Calculated properties

KSiB3 (R-3m) | DD-r2SCANH | excess of the least direct gap over the band gap by DD-r2SCANH 0.05 eV
3R-WS2 (R3m) | DD-r2SCANH with spin-orbit coupling | excess of the least direct gap over the band gap by DD-r2SCANH 0.58 eV
MgSc8(SH)6Se2S8 (C2) | DD-r2SCANH with spin-orbit coupling | excess of the least direct gap over the band gap by DD-r2SCANH 0.00 eV
rutile SnO2 (P4_2/mnm) | DD-r2SCANH with spin-orbit coupling | excess of the least direct gap over the band gap by DD-r2SCANH 0.00 eV